Calculated properties

NiCuAl2 (Fm-3m), (110) surface; RPBE; ΔE_H (RPBE): 0.05 eV; adsorption energy of CO calculated with the RPBE functional: -0.86 eV; RPBE adsorption energy of H relative to that of CO: 0.91 eV
Co2Sb3As3(10-11) surface (R-3, No. 148); RPBE; ΔE_H (RPBE): -0.01 eV
Mo3NiSi4 (R3, No. 146), slab: large; RPBE; ΔE_H (RPBE): -0.35 eV; ΔE_N (RPBE): -0.38 eV; ΔE_H* − ΔE_N* (RPBE): 0.03 eV